At the PBE+D3(BJ) level, a neutral S vacancy in GaS [R-3m] (28-atom cell, S-rich) shows a defect formation energy of 3.07 eV.